First-principles data

When an In atom (with a share of the trapped electrons; neighbours O at 2.07, 2.18, 2.21 and 2.30 Å; nearest metal In at 2.97 Å; 4.66 Å from the defect) at interstitial H (charge -1; as a hydroxyl; nearest metals In at 2.4 Å, In at 2.5 Å, In at 2.6 Å, In at 2.8 Å and In at 3.1 Å) in In₂O₃ with an amorphous structure is calculated with HSE06 on r2SCAN geometries (remark: such values missed their lab check, which had only other elements; a learned potential made the glass; the structure isn't a minimum in HSE06; metals trap two of the electrons, and in HSE06 such forms are almost never as stable as charge +1; includes a lasting rearrangement of the glass), the quadrupole coupling constant C_Q of ¹¹⁵In is 382 MHz and the electric field gradient asymmetry parameter is 0.57.
When an In atom (bonded to 5 O and 1 H; to 6 O without the defect; 1.79 Å from the defect) at an O vacancy holding one H (charge -1; as H on metal; the missing O was bonded to 2 In and 1 Ga; nearest metals Ga at 1.5 Å, In at 2.0 Å, In at 2.4 Å, Ga at 3.0 Å and Ga at 3.4 Å) in a-In-Ga-O (cation ratio In:Ga = 1:2) is calculated with LAK on r2SCAN geometries (remark: such values missed their lab check, which had only other elements; a learned potential made the glass; metals trap two of the electrons, and in HSE06 such forms are almost never as stable as charge +1), the quadrupole coupling constant C_Q of ¹¹⁵In is -321 MHz.
We ran HSE06 on r2SCAN geometries on an In atom (with a share of the trapped electrons; neighbours O at 2.08, 2.17, 2.21 and 2.29 Å; nearest metal In at 2.82 Å; 2.67 Å from the defect) at interstitial H (charge -1; as a hydroxyl; nearest metals Zn at 2.4 Å, Ga at 2.5 Å, In at 2.7 Å, In at 2.7 Å and In at 2.7 Å) in In-Ga-Zn oxide (amorphous, 2:1:3 metal atomic ratio) (remark: such values missed their lab check, which had only other elements; a learned potential made the glass; metals trap two of the electrons, and in HSE06 such forms are almost never as stable as charge +1; includes a lasting rearrangement of the glass) and found that its quadrupole coupling constant C_Q of ¹¹⁵In is -236 MHz and its electric field gradient asymmetry parameter is 0.87.
When an In atom (bonded to 6 O; 3.48 Å from the defect) at interstitial H (charge +1; as a hydroxyl; nearest metals In at 2.4 Å, Zn at 2.5 Å, Zn at 2.6 Å, In at 2.6 Å and Ga at 2.7 Å) in InGaZnO₄ with an amorphous structure is calculated with LAK on r2SCAN geometries (remark: such values missed their lab check, which had only other elements; a learned potential made the glass), the quadrupole coupling constant C_Q of ¹¹⁵In is 193 MHz.
When an In atom (bonded to 5 O at 2.10 to 2.31 Å) in amorphous In-Ga-Zn oxide (In:Ga:Zn = 1:1:4) (defect-free, quenched sample 3) is calculated with DFT (r2SCAN) (remark: such values missed their lab check, which had only other elements; a learned potential made the glass), the quadrupole coupling constant C_Q of ¹¹⁵In is -124 MHz and the electric field gradient asymmetry parameter is 0.74.
When an In atom (bonded to 6 O; to 5 O without the defect; 3.34 Å from the defect) at an O vacancy holding one H (charge +1; as H on metal; the missing O was bonded to 3 In and 1 Ga; nearest metals Ga at 1.8 Å, In at 2.3 Å, In at 2.4 Å, Ga at 3.2 Å and In at 3.3 Å) in a-In-Ga-O (cation ratio In:Ga = 1:1) is calculated with LAK on r2SCAN geometries (remark: such values missed their lab check, which had only other elements; a learned potential made the glass), the quadrupole coupling constant C_Q of ¹¹⁵In is 278 MHz.
We ran HSE06 on r2SCAN geometries on an In atom (bonded to 5 O at 2.07 to 2.18 Å) in In-Ga-Zn oxide (amorphous, 2:2:1 metal atomic ratio) (non-defective cell, melt-quench realization 6) (remark: such values missed their lab check, which had only other elements; a learned potential made the glass) and found that its quadrupole coupling constant C_Q of ¹¹⁵In is 264 MHz.
When an In atom (bonded to 6 O at 2.15 to 2.31 Å) in a-In-Zn-O (cation ratio In:Zn = 1:1) (non-defective cell, melt-quench realization 4) is calculated with r2SCAN with semicore states (remark: such values missed their lab check, which had only other elements; a learned potential made the glass), the quadrupole coupling constant C_Q of ¹¹⁵In is 116 MHz.
When an In atom (bonded to 5 O; 3.34 Å from the defect) at interstitial H (charge -1; as H on metal; nearest metals In at 1.9 Å, In at 1.9 Å, Ga at 2.5 Å, Ga at 2.6 Å and In at 3.2 Å) in a-In-Ga-O (cation ratio In:Ga = 2:1) is calculated with DFT (r2SCAN) (remark: such values missed their lab check, which had only other elements; a learned potential made the glass; usually not the lowest form at this charge; includes a lasting rearrangement of the glass), the quadrupole coupling constant C_Q of ¹¹⁵In is 128 MHz and the electric field gradient asymmetry parameter is 0.58.
When an In atom (bonded to 4 O; to 6 O without the defect; 3.35 Å from the defect) at interstitial H (charge -1; as a hydroxyl; nearest metals Zn at 2.5 Å, Zn at 2.6 Å, In at 2.6 Å, In at 2.8 Å and Ga at 2.8 Å) in In-Ga-Zn oxide (amorphous, 2:1:1 metal atomic ratio) is calculated with LAK on r2SCAN geometries (remark: such values missed their lab check, which had only other elements; a learned potential made the glass; metals trap two of the electrons, and in HSE06 such forms are almost never as stable as charge +1; includes a lasting rearrangement of the glass), the quadrupole coupling constant C_Q of ¹¹⁵In is -141 MHz.
We ran DFT (r2SCAN) on an In atom (bonded to 5 O; 2.82 Å from the defect) at interstitial H (charge +1; as a hydroxyl; nearest metals In at 2.6 Å, In at 2.6 Å, In at 2.7 Å, In at 2.8 Å and Zn at 3.5 Å) in In-Ga-Zn oxide (amorphous, 5:1:6 metal atomic ratio) (remark: such values missed their lab check, which had only other elements; a learned potential made the glass; includes a lasting rearrangement of the glass) and found that its quadrupole coupling constant C_Q of ¹¹⁵In is 196 MHz and its electric field gradient asymmetry parameter is 0.40.
When an In atom (bonded to 5 O; 3.35 Å from the defect) at an O vacancy (charge +2; the missing O was bonded to 1 In, 1 Ga and 1 Zn; nearest metals Zn at 2.2 Å, In at 2.2 Å, Ga at 2.3 Å, Zn at 3.3 Å and In at 3.4 Å) in In-Ga-Zn oxide (amorphous, 4:2:3 metal atomic ratio) is calculated with DFT (r2SCAN) (remark: such values missed their lab check, which had only other elements; a learned potential made the glass), the quadrupole coupling constant C_Q of ¹¹⁵In is 158 MHz and the electric field gradient asymmetry parameter is 0.69.
When an In atom (bonded to 6 O; 2.24 Å from the defect) at an O vacancy (charge +2; the missing O was bonded to 3 In and 1 Zn; nearest metals Zn at 2.1 Å, In at 2.2 Å, In at 2.3 Å, In at 2.3 Å and Ga at 3.4 Å) in In-Ga-Zn oxide (amorphous, 10:1:1 metal atomic ratio) is calculated with LAK on r2SCAN geometries (remark: such values missed their lab check, which had only other elements; a learned potential made the glass), the quadrupole coupling constant C_Q of ¹¹⁵In is 224 MHz.
We ran LAK on r2SCAN geometries on an In atom (bonded to 5 O; to 4 O without the defect; 2.84 Å from the defect) at interstitial H (charge -1; as a hydroxyl; nearest metals Zn at 2.6 Å, In at 2.7 Å, In at 2.7 Å, In at 2.8 Å and Zn at 3.0 Å) in In-Ga-Zn oxide (amorphous, 2:1:2 metal atomic ratio) (remark: such values missed their lab check, which had only other elements; a learned potential made the glass; metals trap two of the electrons, and in HSE06 such forms are almost never as stable as charge +1; includes a lasting rearrangement of the glass) and found that its quadrupole coupling constant C_Q of ¹¹⁵In is 130 MHz.
When an In atom (bonded to 4 O; to 5 O without the defect; 3.04 Å from the defect) at an O vacancy holding two H (charge 0; as two H on metals; the missing O was bonded to 2 In, 1 Ga and 1 Zn; nearest metals Zn at 1.9 Å, Ga at 2.1 Å, In at 2.5 Å, In at 3.1 Å and In at 3.6 Å) in amorphous In-Ga-Zn oxide (In:Ga:Zn = 3:2:1) is calculated with LAK on r2SCAN geometries (remark: such values missed their lab check, which had only other elements; a learned potential made the glass; the sign means little, as η is near 1), the quadrupole coupling constant C_Q of ¹¹⁵In is -195 MHz.
When an In atom (bonded to 6 O; 2.70 Å from the defect) at interstitial H (charge -1; as a hydroxyl; nearest metals In at 2.3 Å, Zn at 2.4 Å, In at 2.6 Å, In at 2.7 Å and In at 3.4 Å) in In-Ga-Zn oxide (amorphous, 4:1:1 metal atomic ratio) is calculated with HSE06 on r2SCAN geometries (remark: such values missed their lab check, which had only other elements; a learned potential made the glass; it may ionize in a larger cell; metals trap two of the electrons, and in HSE06 such forms are almost never as stable as charge +1; includes a lasting rearrangement of the glass), the quadrupole coupling constant C_Q of ¹¹⁵In is 152 MHz.
We ran LAK on r2SCAN geometries on an In atom (bonded to 6 O at 1.99 to 2.54 Å) in In-Ga-Zn oxide (amorphous, 3:1:2 metal atomic ratio) (non-defective cell, melt-quench realization 7) (remark: such values missed their lab check, which had only other elements; a learned potential made the glass) and found that its quadrupole coupling constant C_Q of ¹¹⁵In is -428 MHz.
We ran HSE06 on r2SCAN geometries on an In atom (bonded to 6 O at 2.14 to 2.22 Å) in In-Ga-Zn oxide (amorphous, 5:1:3 metal atomic ratio) (non-defective cell, melt-quench realization 1) (remark: such values missed their lab check, which had only other elements; a learned potential made the glass) and found that its quadrupole coupling constant C_Q of ¹¹⁵In is 120 MHz.
When an In atom (bonded to 6 O at 2.11 to 2.51 Å) in a-In-Ga-O (cation ratio In:Ga = 3:1) (non-defective cell, melt-quench realization 1) is calculated with DFT (r2SCAN) (remark: such values missed their lab check, which had only other elements; a learned potential made the glass), the quadrupole coupling constant C_Q of ¹¹⁵In is 253 MHz and the electric field gradient asymmetry parameter is 0.75.
We ran DFT (r2SCAN) on an In atom (bonded to 6 O; 3.64 Å from the defect) at interstitial H (charge -1; as a hydroxyl; nearest metals Zn at 2.2 Å, Zn at 2.3 Å, In at 2.5 Å, In at 2.6 Å and In at 2.6 Å) in a-In-Zn-O (cation ratio In:Zn = 1:3) (remark: such values missed their lab check, which had only other elements; a learned potential made the glass; it may ionize in a larger cell; metals trap two of the electrons, and in HSE06 such forms are almost never as stable as charge +1; includes a lasting rearrangement of the glass) and found that its quadrupole coupling constant C_Q of ¹¹⁵In is -73 MHz and its electric field gradient asymmetry parameter is 0.58.
We ran DFT (r2SCAN) on an In atom (bonded to 6 O at 2.12 to 2.28 Å) in a-In-Zn-O (cation ratio In:Zn = 5:1) (non-defective cell, melt-quench realization 2) (remark: such values missed their lab check, which had only other elements; a learned potential made the glass) and found that its quadrupole coupling constant C_Q of ¹¹⁵In is 193 MHz and its electric field gradient asymmetry parameter is 0.81.
When an In atom (bonded to 6 O at 2.08 to 2.31 Å) in In-Ga-Zn oxide (amorphous, 3:1:1 metal atomic ratio) (non-defective cell, melt-quench realization 4) is calculated with r2SCAN with semicore states (remark: such values missed their lab check, which had only other elements; a learned potential made the glass), the quadrupole coupling constant C_Q of ¹¹⁵In is 222 MHz.
We ran LAK on r2SCAN geometries on an In atom (with a share of the trapped electrons; neighbours O at 2.16, 2.19 and 2.20 Å; nearest metal Zn at 2.75 Å; 3.31 Å from the defect) at interstitial H (charge -1; as a hydroxyl; nearest metals Zn at 2.4 Å, Zn at 2.5 Å, Zn at 2.6 Å, In at 2.8 Å and Zn at 3.1 Å) in In-Ga-Zn oxide (amorphous, 1:1:2 metal atomic ratio) (remark: such values missed their lab check, which had only other elements; a learned potential made the glass; it may ionize in a larger cell; metals trap two of the electrons, and in HSE06 such forms are almost never as stable as charge +1) and found that its quadrupole coupling constant C_Q of ¹¹⁵In is -237 MHz and its electric field gradient asymmetry parameter is 0.80.